Calculated properties

Formula	Space group	Case	Method	Remark	Result
α-NbPt$_{3}$	-	+1% biaxial strain in the (001) plane	MS-PBEl	-	mean density of states in a window of roughly ±0.2 eV centred on E$_{F}$ 0.602 states/eV per atom
SrCu$_{2}$GeSb$_{2}$	P$\bar{3}$m1	-	PET-MAD-S 1.6 (machine-learned potential)	-	VRH shear modulus G 12.57 GPa; Young's modulus (Voigt–Reuss–Hill average) 34.83 GPa; elastic tensor component C$_{11}$ 78.05 GPa; elastic tensor component C$_{12}$ 60.51 GPa; elastic tensor component C$_{13}$ 41.84 GPa; elastic tensor component C$_{33}$ 47.03 GPa
Mg$_{7}$MnO$_{8}$	P4/mmm	+1% uniaxial strain along [110]	r2SCAN	-	onset of the high-absorption region (α ≥ 10/μm) 5.630 eV; reflectance (589 nm) 7.894 %; refractive index at a wavelength of 589 nm 1.782; extinction coefficient at 589 nm 0.000; refractive index at a wavelength of 193 nm 2.067; extinction coefficient at 193 nm 0.300
SrMgZnSi$_{2}$	P4$_{2}$/mmc	-	PET-OMat-S (machine-learned potential)	-	E$_{form}$ -0.31 eV per atom
BeAu$_{2}$F$_{4}$	I$\bar{4}$2m	-	r2SCAN+D3(BJ)	doubtful: it includes the strain energy of another functional's geometry	E$_{form}$ -1.62 eV per atom
Cd$_{2}$Al$_{3}$GaTe$_{8}$	C2	on the lattice of Mg2Al3GaTe8	LDA	-	theoretical E$_{g}$ 1.46 eV
Sr2Ca2MgCdP4	Cm	-1% uniaxial strain along [100]	PBEsol	-	volume per atom 24.1 Å³/atom
BeRuSi	I4mm	-	HSE06	-	E$_{form}$ -0.75 eV per atom
Cu3Co4Ni5	Pmm2	at 15 GPa	AM05	-	mean density of states in a window of roughly ±0.4 eV centred on E$_{F}$ 1.306 states/eV per atom; DOS spin polarization near E$_{F}$ -59.34 %; maximum site-projected spin moment 1.597 μ_B
InGeP	P3m1	-1.5% biaxial strain in the (0001) plane	B1WC	-	theoretical smallest direct gap 0.951 eV
Mg$_{4}$NiO$_{5}$	C2/m	spins up-up-down	TASK	-	net magnetic moment μ 0.07 Bohr magnetons per atom
CdSn$_{2}$ZnO$_{4}$	Cmmm	-	PBEsol	-	E$_{form}$ -0.95 eV per atom
AlB2	P6/mmm	+2.4% shear strain between [11-20] and [1-100]	HSE06	-	theoretical E$_{g}$ 0.00 eV
CsHBr$_{2}$	I4/mcm	-	PBEsol	-	VRH shear modulus G 4.93 GPa; Young's modulus (Voigt–Reuss–Hill average) 12.88 GPa; elastic tensor component C$_{11}$ 17.25 GPa; elastic tensor component C$_{12}$ 10.05 GPa; elastic tensor component C$_{13}$ 7.77 GPa
L12 Cu$_{3}$Al	-	-	PBEsol	-	mean density of states in a window of roughly ±0.4 eV centred on E$_{F}$ 0.304 states/eV per atom
Hf$_{3}$NiC	Cmcm	-	r2SCAN	-	E$_{form}$ -0.68 eV per atom